When [NbO(C2H3O2)(C2H4O2)(OH)2(H2O)]⁰(aq) (distorted octahedral, singlet, ligand bound by 2 carboxyl O, protonated at carboxyl O; ligand, in any protonation state: acetate) is calculated with ωB97M-V/SMD//B3LYP-D4 with no outer waters, the orbital energy of the HOMO is -10.804 eV, the lowest unoccupied MO energy (orbital may be spatially diffuse) is 0.679 eV, the continuum solvation energy is -104.5 kJ/mol and the molecular dipole moment is 5.82 D.
We ran r2SCAN on the 11 O atoms (those within 4 Å of the defect) at an O vacancy holding one H (charge -1; as H on metal; the missing O was bonded to 3 Ga; nearest metals Ga at 1.6 Å, Ga at 1.8 Å, Ga at 2.5 Å, Ga at 3.4 Å and Ga at 3.6 Å) in indium gallium oxide (amorphous, 1 In per 5 Ga) (remark: not checked against measurements; a learned potential made the glass; metals trap two of the electrons, and in HSE06 such forms are almost never as stable as charge +1; without the cell's charged background, about 0.2 eV higher per unit of positive charge) and found that its average initial-state O 1s core-level binding energy shift relative to the same atoms in the defect-free structure is -0.20 eV.
We ran HSE06 on a V_N–S pair near the SiO2/GaN heterointerface on the polar faces (1.3 Å deep in GaN, interface 1, Ga-face (0001) GaN/SiO2) (remark: one site in one model; the defect moves or rebonds away from this site; includes a wider rearrangement of the stack; a lower state of another sort isn't counted; its rebonding leaves an atom further out short of a bond; not checked against measurements) and found that its sulfur binding energy referenced to the free atom (Fermi energy at the GaN valence-band maximum, positive if favourable) is 1.49 eV and its binding energy relative to an isolated S atom with the Fermi level at midgap of GaN (positive = bound) is 4.70 eV.
We ran r2SCAN-D4//ωB97X-D3(BJ) on dissociative electron attachment to gas-phase TaCl4(NiPr2) producing TaCl4⁻ and NiPr2 (remark: not checked against measurements; a ground state's spin is unsure) and found that its 0 K thermochemical limit for the reaction is 1.44 eV.
When the gas-phase dissociative ionization e⁻ + BMe2(CH2Ph) → BMe(CH2Ph) + CH3⁺ + 2 e⁻ is calculated with CCSD(T)//ωB97X-D3(BJ) (remark: not checked against measurements), the 0 K thermochemical limit for the reaction is 14.23 eV.
When one Cd atom on free-standing monolayer 1T-HfSe2 with one Se vacancy in the upper face (at the transition state for passing through) is calculated with r2SCAN+rVV10, the out-of-plane position relative to the sheet centre plane is -1.62 Å, the atoms-in-molecules (AIM) charge on Cd is 0.05 e, the distance of closest approach between Cd and Se atoms is 2.51 Å, the distance of closest approach between Cd and Hf atoms is 2.86 Å and the E_def of the sheet is 2.28 eV.
We ran TASK on r2SCAN geometries on GaAlAs2 (space group P-4m2) with 12.5% of the Al atoms replaced by C (1.4×10²¹ cm⁻³) (atomically ordered alloy, neutral dopants on a regular lattice, r2SCAN cell of the dopant-free crystal, SOC off) (remark: not checked against measurements) and found that its calculated majority-spin in-gap impurity band centroid above the valence band edge is 1.37 eV, its calculated E_min − E_VBM for the majority-spin impurity band in the gap is 0.94 eV, its calculated in-gap IB maximum, E_max − Ev (majority spin) is 1.51 eV, its fractional occupancy f of the majority-spin impurity band within the gap is 87 %, its fraction of the majority-spin in-gap impurity band localized on C is 22 % and its contribution of the atoms neighboring C to the majority-spin in-gap impurity band is 41 %.
We ran optB86b-vdW on r2SCAN geometries on a tantalum interstitial (Ta_i) in Nb4N3 (space group I4/mmm, tetragonal) (remark: not checked against measurements; it pushes an atom of Nb off its site) and found that its solution energy of Ta relative to bulk Ta is 7.46 eV.
We ran PBE0-D3(BJ)//ωB97X-D3(BJ) on the gas-phase protolysis ScBr3 + CH3SH → Sc(CH3S)Br2 + HBr (remark: the same calculation in ωB97M-V missed its lab check on transition metals' reaction enthalpies) and found that its heat of reaction ΔH at 298 K is 71.5 kJ/mol.
We ran DD-r2SCAN on a pair made of aluminum-site yttrium and aluminum-site boron (YAl–BAl) in wurtzite AlN (minimum-energy configuration at every charge state) (remark: not checked against measurements) and found that its lowest principal value of the force dipole tensor at defect charge q = -1, Fermi level at the top of the valence band (positive when it dilates the crystal) is -3.0 eV, its intermediate principal value of the force dipole tensor (elastic dipole, positive for dilation of the crystal) in the -1 charge state, EF at the valence band top is 11.4 eV and its largest eigenvalue of the defect force-dipole tensor at charge -1, with the Fermi level at the valence band edge (positive when the defect expands the lattice) is 31.1 eV.
When one triplet O2 molecule in amorphous Zr2Al2O7 (at one cell's bottleneck, in a ring of 3 Al, 3 Zr and 6 O atoms, centred 0.66 Å from the nearest atom of the undisturbed glass, closest contact O to Zr 2.18 Å) is calculated with PBE0-D3(BJ) on r2SCAN+rVV10 geometries (remark: not checked against measurements; a learned potential made the glass; bonds of the glass change; the search can miss sites where the gas takes an electron or reacts; for the intact gas, which may also react with the glass), the permeation activation energy EP (maximum along the most favorable pathway through the glass, measured from the free gas) is 3.34 eV and the percolation barrier for diffusion through the glass, measured from the deepest site is 2.24 eV.
We ran BEEF-vdW on rev-vdW-DF2 geometries on an ordered monolayer of the sulfonic acid C10H5F17O3S (R-SO3H → RSO3* + ½ H2, R = 1H,1H,2H,2H-perfluorodecyl) on pristine RuAl(110) (areal density 2.66 nm⁻², 1-molecule supercell) (remark: this kind of calculation missed its lab check; r2SCAN+rVV10's magnetism here may be an artefact; such changes were mostly too negative) and found that its overlayer-induced change in work function ΔW is -0.25 eV.
We ran HSE06 on F on O's site next to Mg on Hf's site in HfO2 (space group Pca21) (charge 0, spin 1/2, on the O site with 3 Hf at a mean 2.10 Å, about C1 symmetry, nucleus: Hf with 7 O at 2.02 to 2.24 Å, 2.24 Å from the atom with the most spin) (remark: this charge is never the stable one; the electron may be partly the host's own; the isotropic part lacks core polarization) and found that its smallest-magnitude principal value of the ¹⁷⁷Hf hyperfine tensor is -15.3 MHz, its intermediate-magnitude principal value of the ¹⁷⁷Hf hyperfine tensor is -16.1 MHz and its largest-magnitude principal value of the ¹⁷⁷Hf hyperfine tensor is -16.5 MHz.
When interstitial Ag in α-Al2O3 (space group R-3c) (in its lowest form at each charge) is calculated with HSE06 (remark: the same atoms are lower as another defect; not checked against measurements), the (+/2+) double donor level above the valence band is 1.90 eV, the d(ET − EV)/dp, +2/+1 level is -4 meV/GPa and the d[EC − ε(+2/+1)]/dP is 55 meV/GPa.
We ran r2SCAN+rVV10//rev-vdW-DF2 on the reaction Al(C2H5)3* → Al(C2H5)2* + C2H5* on Al-terminated γ-TiAl(110) precovered with 8.8 Cl per nm² (periodic surface cell of 1.37 square nanometres) (remark: the same calculation in rev-vdW-DF2 missed its lab check on clean surfaces' barriers; the surface itself rearranges; counts from the reactant's rearranged layer; the top may be too high, as its layer is in a higher form than the reactant's; the search may have missed a lower arrangement of the layer; may include a further rebuilding of the surface; the layer is metastable; any barrier to entering the layer is left out; the slab's lower magnetic state isn't used) and found that its ETS − E(gas-phase reactant) is -0.28 eV.
We ran HISS on Y on Hf's site in HfSiO4 (space group I41/amd) (net spin 1 μB at charge 0 and 0 μB at charge -1) and found that its mass-weighted displacement ΔQ between charge states 0 and -1 is 3.70 amu^½ Å and its ΔR_max between charge states 0 and -1 is 0.37 Å.